Calculated properties

With HSE06 with spin-orbit coupling, we obtain for rhombohedral Cs2PbSbF [R3m, #160] a HSE06 overall share of conduction-band-edge spins along a single axis of 50 %, a direct–fundamental bandgap difference ΔE_g in HSE06 with SOC of 0.00 eV, a ΔE_valley (VBM, HSE06) of 0.000 meV, a Rashba contribution to the spin texture at the conduction band edge (HSE06) of 100 % and a HSE06 Rashba fraction of the VBM spin texture of 0.00 %.